{"compound": "CuMgLaSi2", "space_group": "No. 119", "method": "r²SCAN", "V/N [Å³/atom]": 19.1}
{"compound": "YO", "space_group": "No. 59", "method": "HSE06", "computed band gap [eV]": 0.49}
{"compound": "Pu2LaCs3Te6", "space_group": "No. 12", "method": "r2SCAN+rVV10", "V_zz(La) [×10²¹ V/m²]": 2.86, "asymmetry parameter η of the La EFG tensor": 0.09, "La quadrupolar coupling magnitude [MHz]": 14.2, "frequency of the uppermost La NQR line [MHz]": 3.05}
{"compound": "C12H16Cl3N8Ru", "space_group": "C2/c", "method": "r2SCAN+rVV10", "minimum N–H interatomic distance [Å]": 1.02, "minimum C–H interatomic distance [Å]": 1.08, "minimum C–N interatomic distance [Å]": 1.33, "minimum Ru–N interatomic distance [Å]": 2.06, "minimum H–Cl interatomic distance [Å]": 2.16, "minimum Ru–Cl interatomic distance [Å]": 2.34}
{"compound": "BaCu2In", "space_group": "P63/mmc", "method": "r²SCAN", "N_5d(E_F) of Ba in states/(eV·Ba atom)": 0.71, "N_3d(E_F) of Cu in states/(eV·Cu atom)": 0.13, "N_5s(E_F) of In in states/(eV·In atom)": 0.036, "N_5p(E_F) of In in states/(eV·In atom)": 0.92}
{"compound": "NpSe2Br2", "space_group": "No. 12", "method": "r2SCAN+rVV10", "d_NN(Se–Se) [Å]": 2.32, "minimum Np–Br interatomic distance [Å]": 2.87}
{"compound": "FeLiCs2Br6", "space_group": "No. 225", "method": "r2SCAN+U+rVV10", "formation enthalpy [eV atom⁻¹]": -1.48}
{"compound": "K2RuO5H2", "space_group": "No. 19", "method": "r²SCAN", "shear modulus μ [GPa]": 13.8, "Young's modulus E [GPa]": 36.0, "Poisson's ratio": 0.30, "density ρ [g/cm^3]": 3.10, "B [GPa]": 30.4, "Ranganathan–Ostoja-Starzewski anisotropy index": 0.35}
{"compound": "NbON", "space_group": "No. 12", "method": "r²SCAN", "formation enthalpy [eV atom⁻¹]": -1.93}
{"compound": "SnPd2Ca", "space_group": "No. 166", "method": "r²SCAN", "computed band gap [eV]": 0.00}
{"compound": "Sc3BSe6", "space_group": "No. 36", "method": "r²SCAN", "Sc 3d orbital occupancy per atom": 1.6, "B 2p orbital occupancy per atom": 2.3, "Se 4p orbital occupancy per atom": 4.6, "DOS-weighted average of E − E_VBM over occupied Se 4p states [eV]": -2.59}
{"compound": "Ca4NaF10", "space_group": "No. 12", "method": "r²SCAN", "magnetic moment [Bohr magnetons per atom]": 0.07}
{"compound": "Ag2BaGeSe2S2", "space_group": "No. 5", "method": "r2SCAN+rVV10", "single-crystal elastic constant C11 [GPa]": 83.8, "single-crystal elastic constant C12 [GPa]": 27.8, "single-crystal elastic constant C13 [GPa]": 35.8, "single-crystal elastic constant C22 [GPa]": 53.0, "single-crystal elastic constant C23 [GPa]": 30.0, "single-crystal elastic constant C33 [GPa]": 83.9}
{"compound": "PdLa4Si3", "space_group": "No. 25", "method": "r²SCAN", "single-crystal elastic constant C44 [GPa]": 27.0, "single-crystal elastic constant C55 [GPa]": 13.7, "single-crystal elastic constant C66 [GPa]": 45.8}
{"compound": "Mn2TeSe2", "space_group": "No. 71", "method": "r²SCAN", "interband contribution to ε_2 at 0.5 eV": 35, "interband contribution to ε_2 at 0.75 eV": 26, "interband contribution to ε_2 at 1 eV": 21, "interband contribution to ε_2 at 1.25 eV": 18, "interband contribution to ε_2 at 1.5 eV": 11, "interband contribution to ε_2 at 2 eV": 12}
{"compound": "BiAu6AgBa2", "space_group": "No. 12", "method": "r²SCAN", "Ba 5p orbital occupancy per atom": 6.0, "occupied Ba 5p band center relative to the Fermi level [eV]": -14.01, "Ag 4d orbital occupancy per atom": 9.9, "occupied Ag 4d band center relative to the Fermi level [eV]": -4.74, "Au 5d orbital occupancy per atom": 9.8, "occupied Au 5d band center relative to the Fermi level [eV]": -4.34}
{"compound": "BaNbRuAs2", "space_group": "I-4m2", "method": "r²SCAN", "formation enthalpy [eV atom⁻¹]": -0.82}
{"compound": "MnCdNaCl5", "space_group": "No. 15", "method": "r2SCAN+U+rVV10", "V_zz(Mn) [×10²¹ V/m²]": 1.60, "asymmetry parameter η of the Mn EFG tensor": 0.04, "Mn quadrupolar coupling magnitude [MHz]": 12.8, "frequency of the uppermost Mn NQR line [MHz]": 3.83}
{"compound": "Ba3Sr2Ir", "space_group": "C2/c", "method": "r2SCAN+rVV10", "magnetic moment [Bohr magnetons per atom]": 0.04}
{"compound": "PtYAsO", "space_group": "No. 129", "method": "r²SCAN", "V/N [Å³/atom]": 16.9}
{"compound": "Sc5Ir4Zn", "space_group": "P4/mmm", "method": "r²SCAN", "Fermi-level DOS including spin-orbit effects [per eV per atom]": 0.20, "cohesive energy E_c including the spin-orbit interaction [eV atom⁻¹]": 5.69}
{"compound": "CeFr2Cl6", "space_group": "No. 164", "method": "r2SCAN+U", "formation enthalpy [eV atom⁻¹]": -2.31}
{"compound": "SnPO4", "space_group": "C2/m", "method": "r²SCAN", "average Bader volume per Sn atom [Å³]": 15.1, "average Bader volume per P atom [Å³]": 2.9, "average Bader volume per O atom [Å³]": 15.4}
{"compound": "MnSrBaO4", "space_group": "No. 107", "method": "r2SCAN+U", "minimum Mn–O interatomic distance [Å]": 1.92, "minimum Sr–O interatomic distance [Å]": 2.60, "minimum Ba–O interatomic distance [Å]": 2.62}